First-principles data

CuNbO3 (C2/m), +1% uniaxial strain along [001] by GGA-PBEsol (remark: doubtful) → me* 1.98 m_0
BiFeO6SrTi (R3, No. 146) by GGA-PBEsol (remark: not the ground state) → formation energy from the elements -2.22 eV/atom
As2Ba2Cd (Ibam, No. 72), sheared by +3% between the [001] and [010] axes by HSE → average nearest-neighbor distance 2.990 Å, shortest Cd–neighbor distance in the first coordination shell 2.748 Å, d_max from Cd to its first coordination shell 2.778 Å
Al8As4GaInP6 (Pm, No. 6), biaxially strained by +0.75% in the (001) plane by GW (G0W0 from PBEsol) → calculated energy gap 1.94 eV
O4Pb2Ti (I4/mmm, No. 139), at 3 gigapascals by LDA+U → calculated lowest direct bandgap 1.722 eV
La2ScTe (R-3m, No. 166) by SevenNet-l3i5 (machine-learned potential) (remark: without LO-TO splitting) → highest phonon wavenumber at q = 0 (without LO–TO splitting) 141 cm-1
Al2As3In2P (Cmmm, No. 65), at 4 gigapascals by LAK → DOS near EF (about ±0.2 eV) 0.419 states/eV per atom
ReSTe (P63mc, No. 186) by rev-vdW-DF2 → elastic constant C33 54.87 GPa, elastic constant C44 15.84 GPa, Hill-averaged Poisson ratio 0.268
Al2AuGeSr (I4mm, No. 107), at 1 gigapascals by r²SCAN → DOS near EF (about ±0.2 eV) 0.236 states/eV per atom
BaMg2LaFe (P4/mmm) by HSE (remark: doubtful: it includes the strain energy of another functional's geometry) → formation energy from the elements 0.35 eV/atom
Cd3HgTe4 (Pmm2, No. 25) by mTASK → me* 0.10 m_0
TiZnCd2 (P4/mmm), on the lattice of TiZnIn2 by r²SCAN (remark: doubtful: differences from other cells or methods may come from unequal k-meshes, smearings or other settings) → elastic constant C44 56.19 GPa
KNiSbBr2Cl4 (C2) by PET-OMat-S (machine-learned potential) → bulk modulus B 16 GPa
PtSe6SnTi (P312, No. 149), at 6 gigapascals by PBEsol+DMFT → largest local d moment surviving at long times in the paramagnet 0.127 μB, instantaneous d-shell moment (maximum over sites) 1.437 μB, quasiparticle mass enhancement 1.108
iodine (I4/mmm, No. 139) by rev-vdW-DF2 (remark: doubtful) → c 7.302 Å
Ge2SiN4 (I-42d) by GW (G0W0 from r2SCAN) → strong-absorption onset (α = 10 μm⁻¹) 6.062 eV, reflectance at 589 nm 12.83 %, refractive index n (λ = 589 nm) 2.116, k (589 nm) 0.000, refractive index n (λ = 193 nm) 2.580, k (193 nm) 0.209
AsB7N3P3 (Imm2, No. 44) by SOGGA (remark: doubtful: it includes the strain energy of another functional's geometry) → formation energy from the elements -0.28 eV/atom
C19H15NO6S4 (P-1, No. 2), at 0.5 gigapascals by DSH → calculated lowest direct bandgap 2.609 eV
SnTi2 (P63/mmc, No. 194) by r2SCAN+SOC (remark: doubtful: the average over energy may be far from the value at the Fermi level itself, and can even change the other way) → DOS near EF (about ±0.2 eV) 0.473 states/eV per atom
Au2Se2Sr (C2/c, No. 15) by DFT-LDA → hole effective mass mh* harmonically averaged over directions 0.752 m_0
S5Sc8SeTe6 (Pm, No. 6) by vdW-DF-cx → DOS near EF (about ±0.4 eV) 0.165 states/eV per atom
RuSe4 (C2/m) by vdW-DF2 → formation energy from the elements -0.12 eV/atom
Ir3Ni2 (R-3m) by PBEsol+DMFT → largest local d moment surviving at long times in the paramagnet 0.188 μB, instantaneous d-shell moment (maximum over sites) 1.052 μB, quasiparticle mass enhancement 1.373
Li14N6O3P2 (P-3, No. 147), biaxially strained by -1.2% in the (0001) plane by r²SCAN → out-of-plane strain ε⊥ for the (0001) orientation 0.607 %